Q: What does r2SCAN+rVV10 give for K2LaP2S7 (P21/c)?
A: The bulk modulus B_0 is 23 GPa.